Simulation summary

We ran DFT (r2SCAN) on substitutional Te on the O site (TeO) in baddeleyite-type hafnium oxide (O site, CN = 4 (Hf), d<sub>avg</sub> = 2.20 Å, M = 0 μB (q = +4), 1 μB (q = +3)) (remark: it has rearranged away from the named sites; one charge is never the lowest (negative U); an unsure charge correction; the host also self-traps holes; such energies were too low in their lab check) and found that its vertical emission energy for recombination of a valence band hole with the defect in charge state +3 is 0.61 eV and its E<sub>opt</sub> (vertical), hole photoionization to the valence band from charge +4 is 3.45 eV.